Relaxed structures from a DFT study of these cases:
- N on O's site with added H near the interface of amorphous Al2O3 on amorphous InGa3Zn2O8
- N on O's site near the interface of amorphous Al2O3 on amorphous InGa3Zn2O8

They can include metastable forms and reference structures, such as a clean host or a free molecule. Learned potentials proposed many of the starting structures, and made any amorphous part.

A periodic cell (Al52Ga30HIn10NO157Zn20, charge +5, net moment 1 μB), relaxed in r2SCAN:
271
Lattice="11 0 0 0 11 0 0 0 25.3497" pbc="T T T"
Ga 8.48 3.981 0.052
O 0.346 10.026 0.24
Ga 5.328 5.07 0.26
In 2.489 3.877 0.381
O 7.822 9.05 0.585
Zn 3.665 0.806 0.798
Ga 9.627 9.18 0.8
O 6.301 6.598 0.999
Ga 3.161 7.216 1.042
Zn 8.076 1.114 1.141
O 3.717 5.482 1.144
O 9.051 5.454 1.071
In 0.004 6.285 1.148
O 5.859 3.3 1.162
O 1.486 7.915 1.303
O 9.076 2.828 1.419
Zn 0.075 2.978 1.595
O 0.407 1.084 1.775
O 3.009 2.399 1.759
Zn 1.375 10.085 1.884
O 9.131 10.665 2.003
O 9.895 7.907 2.232
O 0.674 4.65 2.346
O 3.126 10.666 2.325
O 6.63 0.775 2.374
O 4.268 7.897 2.398
Zn 8.427 6.582 2.555
Ga 5.885 2.427 2.758
Ga 5.804 6.924 2.751
Zn 8.998 3.717 3.094
In 7.344 9.941 3.073
Ga 10.255 0.519 3.22
Ga 3.946 9.438 3.339
O 7.219 7.915 3.355
Ga 2.779 2.004 3.528
O 0.413 10.016 3.685
Ga 10.704 8.264 3.814
O 4.57 2.268 4.035
O 7.243 2.988 3.958
O 5.872 5.544 3.965
O 0.936 6.943 4.021
O 9.863 2.104 4.118
Ga 1.152 5.013 4.075
O 8.906 5.361 4.077
O 5.466 9.96 4.227
O 1.685 3.142 4.451
O 8.669 10.886 4.641
O 2.803 0.67 5.03
Ga 7.936 1.587 5.04
O 3.253 8.776 4.986
O 2.749 5.472 5.129
Zn 1.75 10.038 5.135
Zn 4.553 5.82 5.241
In 7.333 4.65 5.324
O 9.754 8.125 5.348
Ga 4.611 1.17 5.558
Zn 2.068 7.28 5.566
Zn 10.49 3.01 5.731
Zn 9.856 6.228 5.742
O 0.196 4.826 5.754
Ga 5.166 9.101 5.834
O 6.395 1.029 6.011
O 8.495 2.91 6.323
In 2.309 3.84 6.392
In 9.16 9.815 6.435
O 5.182 7.314 6.474
O 5.375 4.507 6.649
O 7.022 9.208 6.611
O 0.72 10.229 6.791
O 3.719 2.286 6.873
O 8.212 5.818 6.882
Zn 1.904 0.819 7.025
O 4.648 10.371 7.092
O 0.847 2.488 7.18
Zn 7.193 7.409 7.238
O 1.551 7.401 7.387
H 4.717 7.465 7.371
Ga 6.527 10.789 7.621
N 4.889 4.837 7.825
O 3.553 5.092 7.788
O 8.385 0.221 7.86
Ga 0.612 8.819 8.036
O 9.784 8.571 8.056
In 7.976 2.27 8.262
Ga 4.272 1.844 8.545
O 6.032 1.393 8.678
Zn 2.727 6.713 8.717
O 3.015 0.455 8.754
Zn 8.566 5.306 8.781
O 4.2 7.991 8.771
Ga 0.224 2.675 8.928
Ga 4.038 9.839 8.992
O 9.593 3.48 9.073
O 7.432 7.258 9.202
O 10.99 0.902 9.329
O 7.194 3.961 9.509
O 5.888 9.96 9.508
Ga 5.47 4.431 9.701
Ga 9.115 7.979 9.655
O 1.433 3.791 9.778
O 0.994 9.165 9.812
O 4.227 3.06 9.919
O 9.815 6.294 9.968
Zn 1.596 0.019 10.093
Ga 9.641 0.14 10.315
In 5.767 7.921 10.28
O 8.185 1.298 10.441
O 1.998 6.558 10.531
Zn 6.344 0.552 10.568
O 4.941 5.902 10.605
O 9.093 9.425 10.78
In 0.272 5.229 10.939
O 3.316 9.664 10.864
Ga 2.688 3.079 10.966
In 8.667 3.188 11.15
Ga 1.923 8.402 11.333
O 2.233 1.383 11.425
Ga 3.441 6.005 11.661
O 10.641 0.054 11.933
O 10.592 3.36 11.857
O 5.28 0.987 12.071
O 3.104 4.309 12.254
O 8.117 4.774 12.274
O 6.169 7.819 12.264
Zn 3.691 10.96 12.323
Zn 7.694 6.563 12.6
O 3.14 7.508 12.643
O 0.501 8.245 12.624
Ga 9.929 9.374 12.609
Ga 1 0.947 12.789
O 0.44 5.433 13.02
O 8.561 8.225 13.198
Ga 6.272 1.552 13.533
O 6.125 3.455 13.527
O 2.129 10.671 13.488
O 8.152 1.924 13.591
Al 10.928 3.821 13.622
Zn 4.391 4.18 13.739
Ga 6.837 8.837 13.67
O 0.892 2.33 13.925
Al 7.802 4.029 13.88
Al 0.663 6.921 13.872
O 6.524 10.574 14.078
O 9.846 10.28 14.339
O 4.648 6.01 14.404
Al 3.557 7.392 14.39
O 9.439 3.87 14.583
O 7.569 5.721 14.686
Ga 9.206 0.976 14.858
O 2.072 6.521 14.904
O 10.409 7.253 15.024
O 3.499 9.057 15.017
O 6.225 7.913 15.171
Al 2.204 10.315 15.247
O 5.512 1.583 15.324
O 3.356 3.653 15.366
O 0.689 4.09 15.631
Al 5.954 6.123 15.598
Al 10.139 8.993 15.562
Al 8.874 6.573 15.706
Al 6.336 0.102 15.774
Al 1.232 2.298 15.761
Al 2.223 4.978 15.796
O 2.334 0.94 15.936
O 0.752 9.553 16.033
O 10.442 1.824 16.07
O 8.035 0.367 16.187
Al 4.768 2.952 16.235
O 8.632 8.333 16.199
Al 9.873 3.611 16.387
O 5.859 4.386 16.427
Al 4.168 9.04 16.685
O 5.737 9.801 16.742
O 9.161 5.235 16.84
Al 6.96 8.412 16.782
O 8.154 2.945 16.988
O 4.172 7.331 16.952
O 6.988 6.517 17.144
Al 7.438 4.559 17.302
O 2.955 10.064 17.387
O 2.397 5.235 17.514
Al 8.101 1.334 17.676
O 4.327 2.086 17.685
O 1.595 2.522 17.687
Al 2.767 0.967 17.835
Al 1.173 9.517 17.815
Al 2.969 6.815 18.125
O 10.475 3.535 18.242
O 1.515 7.812 18.211
O 6.606 0.694 18.381
O 1.102 0.186 18.546
O 7.178 8.641 18.521
O 10.451 9.124 18.471
Al 0.063 1.775 18.553
Al 1.358 4.204 18.569
O 9.479 0.86 18.659
Al 7.488 6.902 18.924
O 7.676 4.745 19.05
O 9.226 6.771 19.109
Al 10.928 7.453 19.145
Al 5.161 1.589 19.202
Al 9.61 4.972 19.15
O 0.404 5.599 19.297
Al 6.533 10.111 19.412
Al 9.582 10.26 19.517
O 3.515 0.815 19.604
O 3.689 6.687 19.703
O 4.96 9.281 19.75
O 6.178 6.445 20.023
O 6.007 2.917 20.145
O 2.379 4.018 20.065
O 0.73 1.908 20.22
Al 6.322 4.703 20.436
O 8.051 10.093 20.388
Al 1.227 0.138 20.475
O 2.32 9.684 20.641
O 5.758 0.45 20.654
Al 5.089 7.745 20.671
Al 4 10.436 20.732
Al 3.174 5.444 20.811
O 9.784 4.576 20.863
O 0.263 7.612 20.857
O 10.62 10.465 20.871
Al 1.652 2.909 21.292
Al 0.267 5.748 21.396
Al 6.575 1.793 21.472
O 4.637 4.734 21.546
Al 1.889 8.115 21.596
O 1.996 6.239 21.799
O 6.424 8.305 21.828
O 7.326 4.792 21.939
O 8.284 2.108 21.96
O 3.804 8.006 21.963
Al 7.735 9.408 22.002
Al 8.839 3.833 22.099
O 1.287 0.456 22.291
O 3.022 2.376 22.331
O 0.804 4.003 22.301
Al 10.847 10.22 22.613
O 4.139 10.752 22.616
Al 4.356 3.441 22.716
O 9.313 9.03 22.747
O 5.756 2.4 22.901
O 10.428 6.024 22.982
O 7.206 10.859 23.024
Al 2.758 0.761 23.12
O 1.054 8.913 23.083
Al 6.82 5.741 23.318
Al 8.496 1.103 23.453
Al 9.575 7.433 23.492
Al 4.376 7.849 23.589
O 9.429 3.806 23.799
Al 0.139 4.408 23.845
Al 5.546 10.628 23.764
O 10.116 0.492 23.858
O 5.282 6.358 23.945
O 7.887 6.996 23.957
O 5.537 8.96 24.418
O 4.268 3.688 24.492
O 6.842 4.411 24.569
O 2.989 7.978 24.697
O 2.256 0.64 24.785
O 7.676 1.896 24.794
Al 5.928 2.51 24.77
Al 1.197 8.517 24.807
O 5.185 0.856 24.99
O 0.636 2.789 25.014
O 1.138 5.325 25.007
O 10.451 7.803 24.991
Al 6.824 7.888 25.133
Al 0.506 0.913 25.151

A periodic cell (Al52Ga30HIn10NO157Zn20, charge +5, net moment 1 μB), relaxed in r2SCAN:
271
Lattice="11 0 0 0 11 0 0 0 25.3497" pbc="T T T"
Ga 8.456 3.947 0.049
Ga 5.327 5.085 0.246
O 0.33 10.013 0.246
In 2.496 3.872 0.411
O 7.858 9.118 0.418
Zn 3.645 0.768 0.791
Ga 9.609 9.189 0.824
O 6.279 6.647 0.98
Zn 8.022 1.062 1.148
O 9.021 5.433 1.073
O 3.718 5.499 1.132
In 10.974 6.276 1.144
Ga 3.152 7.237 1.07
O 5.849 3.3 1.17
O 1.46 7.899 1.311
O 9.036 2.806 1.441
Zn 0.039 2.967 1.612
O 0.364 1.067 1.77
O 3 2.371 1.766
Zn 1.346 10.04 1.907
O 9.061 10.635 2.082
O 0.652 4.646 2.344
O 9.861 7.901 2.251
O 3.099 10.626 2.324
O 6.584 0.785 2.412
Zn 8.384 6.587 2.546
O 4.233 7.912 2.457
Ga 5.866 2.459 2.791
Ga 5.781 6.935 2.751
Zn 8.934 3.722 3.108
Ga 10.228 0.531 3.219
O 7.179 7.974 3.326
In 7.256 10.016 3.262
Ga 3.886 9.443 3.425
Ga 2.779 1.991 3.545
O 0.355 10.014 3.713
O 5.832 5.473 3.861
Ga 10.635 8.264 3.857
O 7.216 3.001 4.02
O 9.817 2.097 4.143
O 4.566 2.215 4.072
Ga 1.124 5.026 4.072
O 8.849 5.38 4.088
O 0.864 6.951 4.077
O 1.664 3.138 4.435
O 5.337 10.063 4.399
O 8.616 10.904 4.758
O 2.764 0.648 5.01
Ga 7.924 1.636 5.132
O 2.711 5.491 5.102
O 3.145 8.761 5.052
Zn 4.517 5.909 5.157
Zn 1.666 10.047 5.18
In 7.253 4.709 5.349
Ga 4.619 1.012 5.537
O 9.764 8.128 5.455
Zn 1.974 7.247 5.668
Zn 10.444 3.015 5.752
O 0.17 4.818 5.751
Zn 9.804 6.196 5.765
Ga 4.996 9.024 5.973
O 6.397 1.072 6.108
O 5.306 7.273 6.228
O 8.484 2.93 6.412
In 2.283 3.839 6.357
In 9.053 9.771 6.494
O 5.222 4.483 6.605
O 6.997 9.282 6.769
O 3.637 2.233 6.896
O 8.182 5.853 6.92
O 0.79 10.298 6.904
Zn 1.965 0.876 7.021
O 4.578 10.445 7.116
O 0.798 2.489 7.191
Zn 6.965 7.361 7.228
O 1.423 7.396 7.501
Ga 6.454 10.851 7.677
N 4.739 4.801 7.778
O 3.408 5.091 7.772
O 8.42 0.297 8.027
Ga 0.684 8.919 8.157
O 9.822 8.961 8.334
In 7.895 2.476 8.412
Ga 4.229 1.882 8.568
O 5.991 1.457 8.735
Zn 2.77 6.766 8.742
O 4.109 8.132 8.818
O 2.994 0.514 8.877
Ga 0.15 2.843 8.882
Zn 8.5 5.384 8.882
Ga 3.987 9.924 9.111
O 9.554 3.625 9.18
O 7.396 7.406 9.182
O 7.054 4.158 9.348
O 5.885 10.028 9.55
O 10.857 1.121 9.616
Ga 5.363 4.518 9.627
Ga 9.341 0.056 9.683
O 1.38 3.979 9.705
Ga 8.997 8.141 9.763
O 1.153 9.315 9.913
Zn 1.485 0.191 10.112
O 4.213 3.036 10.089
O 9.561 6.461 10.286
In 5.649 7.939 10.252
O 4.705 5.956 10.449
O 8.155 1.33 10.454
Zn 6.371 0.56 10.625
O 1.952 6.71 10.627
H 4.586 2.497 10.847
O 9.256 9.613 10.906
In 0.197 5.491 11.03
O 3.502 9.674 11.031
Ga 1.976 3.222 11.29
O 2.15 1.422 11.474
Ga 2.047 8.52 11.477
In 9.262 2.567 11.703
Ga 3.379 6.043 11.708
O 0.134 3.529 11.944
O 5.199 1.249 11.99
Zn 8.068 6.332 12.04
O 8.423 4.474 12.146
O 6.399 7.447 12.06
O 3.047 4.343 12.273
Zn 3.697 0.068 12.361
O 10.25 0.878 12.727
O 0.597 8.391 12.733
Ga 9.882 9.27 12.748
O 3.373 7.521 12.754
Ga 1.032 1.089 12.981
O 0.492 5.677 13.12
O 8.679 7.904 13.079
Ga 6.232 1.815 13.414
O 6.099 3.663 13.471
Ga 6.911 8.456 13.536
O 2.102 10.701 13.46
O 8.085 2.059 13.578
Zn 4.258 4.035 13.738
O 6.64 10.254 13.735
Al 7.923 4.038 13.803
O 1.356 2.59 13.921
Al 0.265 4.055 13.861
Al 0.743 7.114 14.075
O 9.815 10.042 14.432
O 9.614 3.901 14.528
Ga 9.441 0.909 14.63
Al 3.796 7.481 14.552
O 7.596 5.613 14.658
O 4.315 5.72 14.826
O 5.902 7.644 14.945
O 2.166 6.782 15.038
O 3.545 9.199 15.046
O 5.573 1.41 15.122
O 10.458 7.266 15.248
Al 2.188 10.347 15.201
O 3.378 3.423 15.444
Al 6.519 10.9 15.364
Al 5.971 5.833 15.526
O 0.96 4.283 15.615
Al 8.889 6.482 15.649
Al 1.595 2.479 15.743
Al 2.609 5.152 15.743
O 8.126 0.354 15.943
O 10.622 1.856 15.853
Al 10.084 8.953 15.885
O 2.415 0.917 15.951
O 8.402 8.211 16.028
O 0.803 9.578 16.024
Al 4.86 2.726 16.18
Al 9.873 3.493 16.352
O 5.925 4.153 16.37
O 5.85 9.767 16.494
Al 6.747 8.206 16.694
Al 4.211 9.218 16.702
O 9.134 5.142 16.818
O 8.189 2.832 16.91
O 4.276 7.534 17.037
O 6.87 6.365 17.079
Al 7.456 4.421 17.279
Al 8.121 1.19 17.514
O 2.697 5.275 17.499
O 3.03 10.122 17.527
O 4.434 1.931 17.649
O 1.694 2.553 17.682
Al 1.264 9.542 17.773
Al 2.822 0.958 17.862
Al 3.064 6.907 18.137
O 10.447 3.416 18.157
O 1.583 7.87 18.218
O 10.389 9.068 18.16
O 6.678 0.586 18.34
Al 1.469 4.272 18.399
O 7.072 8.525 18.415
O 1.111 0.18 18.535
O 9.522 0.765 18.508
Al 0.093 1.76 18.52
O 0.356 5.609 18.769
Al 7.455 6.814 18.865
O 7.685 4.699 19.013
Al 9.652 4.962 18.991
O 9.199 6.769 19.032
Al 10.95 7.368 18.983
Al 5.25 1.509 19.19
Al 6.566 10.023 19.345
Al 9.613 10.186 19.383
O 3.543 0.845 19.642
O 4.97 9.268 19.733
O 3.674 6.728 19.757
O 2.261 4.112 20.043
O 6.162 6.391 20.003
O 6.044 2.872 20.126
O 0.714 1.874 20.211
O 8.1 9.977 20.281
Al 6.336 4.655 20.416
Al 1.241 0.112 20.45
O 5.821 0.406 20.629
O 2.344 9.669 20.622
O 0.327 7.471 20.715
Al 5.103 7.731 20.662
Al 4.024 10.431 20.721
O 9.889 4.637 20.759
Al 3.168 5.45 20.825
O 10.658 10.333 20.758
Al 1.603 2.939 21.246
Al 6.609 1.76 21.471
O 4.623 4.681 21.516
Al 0.265 5.748 21.511
Al 1.916 8.087 21.549
O 6.446 8.291 21.786
O 8.322 2.131 21.935
O 7.369 4.787 21.905
O 2.005 6.211 21.87
Al 7.748 9.4 21.938
Al 8.92 3.871 22.031
O 3.814 8.006 21.965
O 1.253 0.395 22.265
O 2.966 2.378 22.299
O 0.75 3.975 22.326
Al 10.833 10.172 22.551
O 4.135 10.775 22.59
Al 4.334 3.4 22.702
O 9.313 9.005 22.7
O 5.749 2.375 22.885
O 10.363 6.007 23.011
O 1.024 8.848 23.039
O 7.213 10.88 22.951
Al 2.723 0.752 23.085
Al 6.814 5.713 23.294
Al 8.509 1.122 23.437
Al 9.535 7.432 23.515
Al 4.354 7.827 23.595
Al 5.549 10.632 23.731
O 10.115 0.466 23.823
O 9.411 3.771 23.786
Al 0.13 4.303 23.908
O 5.26 6.324 23.912
O 7.858 6.977 23.944
O 5.525 8.957 24.376
O 4.253 3.657 24.485
O 6.824 4.394 24.558
O 2.974 7.981 24.71
O 2.237 0.632 24.76
O 7.665 1.873 24.796
Al 5.908 2.498 24.769
Al 1.174 8.498 24.788
O 5.18 0.835 24.986
O 0.607 2.763 25.026
O 1.119 5.288 25.018
O 10.438 7.792 24.997
Al 0.486 0.884 25.141
Al 6.827 7.917 25.102

A periodic cell (Al52Ga30HIn10NO157Zn20, charge +5, net moment 1 μB), relaxed in r2SCAN:
271
Lattice="11 0 0 0 11 0 0 0 25.3497" pbc="T T T"
Ga 8.483 3.947 0.07
O 0.338 10.031 0.245
Ga 5.34 5.078 0.287
O 7.868 9.118 0.433
In 2.484 3.91 0.463
Zn 3.663 0.816 0.804
Ga 9.628 9.186 0.807
O 6.319 6.634 0.989
Zn 8.038 1.052 1.15
O 9.069 5.421 1.081
In 0.013 6.282 1.144
Ga 3.181 7.262 1.065
O 5.869 3.293 1.195
O 3.741 5.527 1.175
O 1.496 7.946 1.312
O 9.05 2.79 1.45
Zn 0.038 2.967 1.603
O 0.399 1.075 1.779
O 3.039 2.398 1.777
Zn 1.382 10.058 1.893
O 9.091 10.631 2.064
O 9.878 7.881 2.211
O 0.753 4.622 2.284
O 6.597 0.755 2.399
O 4.293 7.982 2.401
O 3.103 10.726 2.396
Zn 8.405 6.569 2.55
Ga 5.795 6.939 2.746
Ga 5.868 2.42 2.799
Zn 8.938 3.68 3.121
Ga 10.255 0.507 3.216
In 7.3 9.989 3.238
O 7.201 7.954 3.334
Ga 3.935 9.482 3.41
Ga 2.783 1.883 3.529
O 0.387 9.985 3.674
O 5.865 5.461 3.837
Ga 10.692 8.223 3.799
O 7.219 2.956 4.035
Ga 1.163 4.962 4.038
O 0.932 6.902 3.957
O 4.568 2.137 4.066
O 9.833 2.07 4.133
O 8.861 5.343 4.073
O 1.673 3.065 4.407
O 5.387 10.055 4.401
O 8.653 10.868 4.734
O 2.775 5.404 5.046
O 3.197 8.744 5
O 2.765 0.603 5.081
Ga 7.952 1.585 5.127
Zn 1.689 9.995 5.149
Zn 4.571 5.863 5.155
In 7.286 4.673 5.334
O 9.734 8.073 5.323
Zn 2.066 7.199 5.511
Ga 4.647 0.988 5.567
Zn 10.522 2.988 5.715
O 0.191 4.806 5.687
Zn 9.836 6.182 5.755
Ga 5.059 8.988 5.947
O 6.444 1.006 6.127
In 2.409 3.751 6.301
O 5.304 7.233 6.251
O 8.544 2.869 6.404
In 9.116 9.72 6.458
O 5.352 4.462 6.617
O 3.765 2.214 6.845
O 7.033 9.2 6.753
O 0.656 10.197 6.792
O 8.213 5.776 6.93
Zn 1.871 0.781 7.046
O 0.88 2.502 7.149
O 4.617 10.35 7.147
Zn 7.008 7.291 7.194
O 1.506 7.323 7.32
Ga 6.501 10.75 7.698
N 4.883 4.856 7.778
O 3.533 5.044 7.755
O 9.808 8.447 8.023
Ga 0.633 8.761 7.991
O 8.454 0.153 8.06
In 7.917 2.337 8.331
Ga 4.242 1.816 8.537
Zn 2.773 6.703 8.588
O 6.005 1.36 8.72
O 2.941 0.474 8.798
Ga 0.193 2.702 8.864
Zn 8.479 5.289 8.878
O 4.07 8.047 8.93
Ga 3.948 9.874 9.09
O 10.952 0.923 9.221
O 9.607 3.558 9.185
O 7.394 7.215 9.199
O 7.143 3.964 9.516
Ga 9.054 7.994 9.594
O 5.836 9.954 9.594
Ga 5.431 4.435 9.658
O 0.988 9.135 9.75
Ga 9.431 0.083 9.813
O 1.431 3.759 9.762
O 4.203 3.063 9.895
Zn 1.441 0.032 10.166
In 5.713 7.887 10.212
O 9.637 6.37 10.338
O 8.128 1.306 10.399
O 1.911 6.517 10.44
Zn 6.285 0.578 10.608
O 4.939 5.885 10.643
O 9.066 9.479 10.656
In 0.25 5.136 10.891
O 3.212 9.743 10.934
Ga 2.679 3.051 10.957
Ga 1.894 8.396 11.265
In 8.752 2.931 11.447
O 2.247 1.386 11.463
Ga 3.331 5.962 11.538
O 10.754 0.058 11.762
O 10.691 3.311 11.918
O 5.257 1.055 12.117
O 8.166 4.76 12.234
Zn 8.684 6.539 12.186
O 3.067 4.303 12.25
O 5.984 7.954 12.305
Zn 3.668 0.008 12.364
Ga 9.988 9.498 12.457
O 3.105 7.464 12.551
O 0.486 8.257 12.58
H 5.586 7.165 12.717
Ga 0.989 0.933 12.794
O 0.239 5.478 13.003
O 8.605 8.244 12.97
O 8.23 1.718 13.359
Ga 6.332 1.582 13.518
O 2.128 10.692 13.545
O 6.209 3.495 13.572
Al 10.92 3.818 13.682
Zn 4.445 4.238 13.676
Ga 6.967 8.791 13.701
Al 0.622 6.943 13.836
Al 7.763 4.305 13.892
O 0.838 2.283 13.965
O 6.562 10.53 14.053
O 9.848 10.277 14.248
O 4.737 6.116 14.278
Al 3.506 7.387 14.293
O 9.348 3.793 14.567
Ga 9.213 0.967 14.793
O 7.586 5.829 14.762
O 2.057 6.483 14.824
O 10.381 7.281 15.008
O 3.494 9.014 14.981
O 6.265 7.969 15.196
O 5.548 1.598 15.29
O 3.42 3.726 15.309
Al 2.235 10.324 15.286
Al 10.158 9.031 15.502
O 0.665 4.085 15.568
Al 5.924 6.208 15.641
Al 6.34 0.094 15.726
Al 1.181 2.263 15.772
Al 2.21 4.96 15.759
Al 8.862 6.628 15.796
O 2.353 0.97 15.949
O 0.741 9.588 16.025
O 8.036 0.399 16.139
O 10.401 1.813 16.074
Al 4.797 2.985 16.202
O 8.65 8.421 16.186
Al 9.814 3.585 16.395
O 5.853 4.455 16.426
Al 4.195 9.004 16.632
O 5.735 9.827 16.743
O 9.177 5.234 16.848
Al 6.993 8.476 16.811
O 4.233 7.281 16.913
O 8.119 2.96 17.01
O 7.043 6.575 17.16
Al 7.431 4.59 17.31
O 2.963 10.043 17.301
O 2.386 5.232 17.473
Al 8.111 1.329 17.658
O 4.354 2.12 17.656
O 1.586 2.539 17.668
Al 2.789 0.989 17.82
Al 1.181 9.519 17.803
Al 2.993 6.798 18.097
O 10.462 3.523 18.234
O 1.546 7.812 18.175
O 6.627 0.698 18.383
O 1.136 0.191 18.531
O 7.207 8.679 18.544
O 10.482 9.124 18.484
O 9.492 0.845 18.638
Al 0.068 1.773 18.558
Al 1.357 4.211 18.559
Al 7.504 6.93 18.952
O 7.678 4.777 19.054
Al 9.616 4.983 19.142
O 9.243 6.789 19.1
Al 10.956 7.45 19.138
Al 5.188 1.61 19.181
O 0.406 5.603 19.258
Al 6.545 10.139 19.445
Al 9.592 10.255 19.52
O 3.546 0.82 19.56
O 3.697 6.679 19.681
O 4.968 9.294 19.745
O 6.185 6.464 20.034
O 6.021 2.931 20.141
O 2.375 4.024 20.055
O 0.747 1.908 20.213
Al 6.324 4.716 20.449
O 8.07 10.124 20.405
Al 1.238 0.137 20.475
O 2.338 9.694 20.631
O 5.763 0.47 20.654
Al 5.103 7.767 20.679
Al 4.014 10.457 20.725
Al 3.183 5.447 20.803
O 0.288 7.606 20.849
O 9.793 4.588 20.855
O 10.636 10.466 20.868
Al 1.658 2.913 21.294
Al 0.274 5.748 21.417
Al 6.575 1.813 21.485
O 4.639 4.735 21.546
Al 1.903 8.12 21.598
O 2.007 6.234 21.799
O 6.436 8.345 21.811
O 7.334 4.795 21.947
O 8.287 2.122 21.968
O 3.813 8.001 21.961
Al 7.753 9.428 22.016
Al 8.856 3.846 22.104
O 1.3 0.467 22.283
O 3.029 2.39 22.336
O 0.797 3.999 22.301
Al 10.856 10.228 22.616
O 4.146 10.766 22.606
Al 4.352 3.463 22.747
O 9.332 9.029 22.743
O 5.754 2.42 22.915
O 10.423 6.019 22.985
O 7.209 10.876 23.024
Al 2.766 0.771 23.126
O 1.07 8.924 23.078
Al 6.827 5.721 23.341
Al 8.501 1.115 23.463
Al 9.578 7.432 23.502
Al 4.373 7.833 23.594
O 9.434 3.797 23.808
Al 5.549 10.628 23.763
O 10.126 0.502 23.851
Al 0.153 4.381 23.865
O 5.28 6.341 23.935
O 7.89 6.989 23.946
O 5.53 8.956 24.403
O 4.265 3.696 24.527
O 6.845 4.402 24.594
O 2.989 7.979 24.7
O 2.256 0.63 24.789
O 7.675 1.891 24.813
Al 5.923 2.514 24.794
Al 1.199 8.521 24.806
O 5.183 0.853 24.991
O 0.633 2.789 25.027
O 1.157 5.33 24.997
O 10.475 7.793 24.988
Al 6.843 7.914 25.113
Al 0.508 0.915 25.161
